DFT results

Compound  Symmetry  Case  Functional  Remark  Result
Co3Ga2  I4/mmm  double counting: fixed, bands: r2scan, kelvin: 600  r2SCAN+DMFT at 600 K with a fixed double counting  -  magnetic ions' share of the states at the poorer edge of the gap by DMFT, taken as 0 if there is no gap or a wide band sets it 0.00 %
Mg2SiB48C2  C222  -  DFT (r2SCAN)  -  energy of formation -0.10 eV per atom
CuGaP  Imm2  -  r2SCAN+rVV10  -  energy of formation -0.27 eV per atom
CaCuO2  C2  -  r2SCAN+U  -  volume 13.5 Å³ per atom
ScTaO3(SO4)  C2/c  -  r2SCAN+rVV10  -  energy of formation -2.66 eV per atom
SrGaSn5  Cmc21  -  DFT (r2SCAN)  -  energy of formation -0.27 eV per atom
PaSc2C2  P-3m1  -  DFT (r2SCAN)  -  shear modulus 51 GPa; Young's modulus 129 GPa
BaZnTi2N4  Ama2  -  r2SCAN+rVV10  -  calculated band gap 2.27 eV
LiV2Mn6Ru16Al6Si  Fm-3m  -  DFT (r2SCAN)  -  volume 13.0 Å³ per atom
Ti4Mo2Mn7  R-3m  -  DFT (r2SCAN)  -  volume 14.2 Å³ per atom
NH4CuF3  Fdd2  -  r2SCAN+U  -  energy of formation -1.24 eV per atom
NiPd2Zn  Fm-3m  double counting: fixed, bands: r2scan, kelvin: 600  r2SCAN+DMFT at 600 K with a fixed double counting, paramagnetic  -  paramagnet's gap by DMFT 0.0 eV; paramagnet's largest lasting local moment along one axis by DMFT 0.49 μB; largest instantaneous local moment along one axis by DMFT 0.98 μB
TiTaF7  C2221  -  r2SCAN+U+rVV10  the magnetic order is undecided  net moment 0.22 μB per atom
hafnium dodecaboride (HfB12)  Fm-3m  -  DFT (r2SCAN)  -  net moment 0.00 μB per atom
PdTe4  Pmna  -  PBEsol+DMFT at 600 K with a fixed double counting, paramagnetic  -  paramagnet's gap by DMFT 0.0 eV; mass enhancement by DMFT 1.01; electronic heat capacity coefficient γ by DMFT, per formula unit 5.3 mJ/(mol K²); largest instantaneous local moment along one axis by DMFT 0.82 μB; paramagnet's largest lasting local moment along one axis by DMFT 0.03 μB
Sr3Fe2CoZn3As6  Pmmn  double counting: fixed, bands: r2scan, kelvin: 600  r2SCAN+DMFT at 600 K with a fixed double counting  -  magnetic ions' share of the states at the poorer edge of the gap by DMFT, taken as 0 if there is no gap or a wide band sets it 0.00 %
LiMgZnCoMn2O8  P43  element: Li  r2SCAN+U  -  mean binding energy of the Li 4.83 eV; mean voltage for removing all the Li 4.83 V; swelling with the Li, against the emptied crystal 0.0 %; energy above rivals with all the Li removed 89 meV per atom; largest strain on taking out all its Li 0.0 %
Mg2Ga2O5  P-1  -  DFT (r2SCAN)  -  calculated least direct gap 3.75 eV
Bi2Sb2S3  R-3m  -  r2SCAN+D4  -  energy of formation -0.29 eV per atom
PbTiO4  Pbca  -  r2SCAN+rVV10  -  volume 11.4 Å³ per atom
Ce2Co12P7  P-6  -  DFT (r2SCAN)  -  largest atomic moment 1.33 μB; magnetisation 0.33 T; size of the spin polarisation at Fermi level 51 %; lead of parallel spins over the best other order 15 meV per magnetic atom
CrS2  I-42d  (213) surface  r2SCAN+rVV10  -  surface energy 0.19 J/m²
Bi3NbO5  P-1  -  r2SCAN+rVV10  -  net moment 0.00 μB per atom
Sr2MgAlN3  P-1  -  DFT (r2SCAN)  -  net moment 0.00 μB per atom
TaReB  P-62m  -  DFT (r2SCAN)  -  energy of formation -0.61 eV per atom
SrY3HfN5  R3m  -  DFT (r2SCAN)  -  calculated least direct gap 1.06 eV
Be3In2O4  Cmm2  -  DFT (r2SCAN)  -  volume 11.6 Å³ per atom
Sc6Ir2B  P42/mmc  -  DFT (r2SCAN)  -  net moment 0.00 μB per atom
Fe3Co2Si2  P-4m2  -  DFT (r2SCAN)  -  calculated band gap 0.00 eV
CdTh3Pa2Te4  P4/mmm  spin polarization neglected  r2SCAN+rVV10  -  volume 27.2 Å³ per atom
FeScSb2O6  P1  -  r2SCAN+U+rVV10  -  largest atomic moment 3.92 μB; magnetisation 0.14 T; lead of parallel spins over the best other order -116 meV per magnetic atom
Cu4PtO5  C2/m  -  r2SCAN+U+rVV10  -  shear modulus 33 GPa; Young's modulus 91 GPa